Simulation summary

formula  case  method  remark  result
MoSi2 growth on Si-terminated h-MoSi2(10-11) by thermal ALD with sequential MoCl4 and SiH4 pulses  doses: 10 Pa for 2 s then 100 Pa for 10 s, with 5 s purges  a mean-field microkinetic model on RPBE//rev-vdW-DF2 (worse than guessing on published processes)  this model missed its lab check; some by-products' volatility is assumed; saturation is unsure, as dense layers rebuild the surface; self-limited growth, off the film's composition; the amount may depend on the film's assumed reach  net Mo growth per cycle (300 °C) 3.7 atoms/nm²; net Si growth per cycle (300 °C) 2.5 atoms/nm²
thermal ALD of Mo on Mo(321) from Mo(PhEt)2, then O2  doses: 10 Pa for 2 s then 100 Pa for 10 s, with 5 s purges, PhEt: ethylbenzene  a mean-field microkinetic model on RPBE//rev-vdW-DF2 (worse than guessing on published processes)  this model missed its lab check; the growth of metal is probably false, as such processes give oxides; every site acts as a step edge in the model; the precursor already loosens a ligand as it lands; the model has no sink for the precursor's carbon, so any that stays limits growth; saturation is unsure, as dense layers rebuild the surface; no growth of Mo, with solid Mo4O11 favoured; that may be false, as this functional puts deposition too far uphill; the lack of growth may be false, as a ligand can't leave in the model  net Mo growth per cycle (100 °C) 0.00 atoms/nm²; net Mo growth per cycle (200 °C) 0.00 atoms/nm²